Crystal & Symmetry & System & Functional & Result \\
\hline
Ni6Si2Ge & P-6 & - & DFT-PBE & density of states within about 0.2 eV of the Fermi level 0.339 states/eV per atom \\
Ti4TaC5 & R-3m & - & LAK & density of states within about 0.2 eV of the Fermi level 0.192 states/eV per atom \\
ZrTiVN3 & P3m1 & uniaxial [1-100] strain of +1.6% & DFT (LDA) & density of states within about 0.2 eV of the Fermi level 0.526 states/eV per atom \\
BaRu2As2 & I4/mmm & external pressure of 20 GPa & TPSS & density of states within about 0.2 eV of the Fermi level 0.383 states/eV per atom \\
AgCoAl & R3m & - & DFT-r2SCAN & density of states within about 0.2 eV of the Fermi level 0.312 states/eV per atom; mean Fermi velocity 6.583 10⁵ m/s; spin polarisation near the Fermi level 4.43 %; largest spin moment on one atom 1.559 μB \\
MoVP2 & Imm2 & keeping the NbVP2 lattice & DFT-PBEsol & density of states within about 0.2 eV of the Fermi level 0.555 states/eV per atom; mean Fermi velocity 3.533 10⁵ m/s \\
ReSSe & R3m & - & DFT-r2SCAN & density of states within about 0.2 eV of the Fermi level 0.677 states/eV per atom; mean Fermi velocity 3.600 10⁵ m/s \\
Zr3CN2 & P-3m1 & ε = +2.25% along [1-100], all other strain components zero & DFT-PBEsol & density of states within about 0.2 eV of the Fermi level 0.301 states/eV per atom; energy relative to the unstrained cell 8.548 meV/atom; uniaxial stress, positive in tension 10.04 GPa \\